Calculated properties

RPBE//rev-vdW-DF2 run on the reaction CH3C(O)CHCHCHC* + O* → CH2C(O)CHCHCHC* + OH* on Rh(211) (remark: the barrier may be too low, as DFT didn't follow the whole path) finished: barrier height from the separately adsorbed reactants = 1.60 eV
HSE06-D3(BJ)//r2SCAN+rVV10 run on non-crystalline TiO2 with 4.1 surface OH groups per square nanometer, reaction HfCp(NMe2)3 → Hf(C5H5)(NMe2)2* + NMe2* (HfCp(NMe2)3 = (cyclopentadienyl)tris(dimethylamido)hafnium), 1.46 nm² cell (remark: r2SCAN+rVV10 missed its lab check on barriers; a higher saddle may lie on the way; one patch of a glass that a learned potential made; the adsorbed molecule has a nearly broken bond) finished: barrier height measured from the adsorbed state = 0.08 eV